Hf3ZrO8 in P1 by HSE (remark: doubtful: it includes the strain energy of another functional's geometry) → energy of mixing from HfO2 and ZrO2 in the P21/c structure 0.716 meV/atom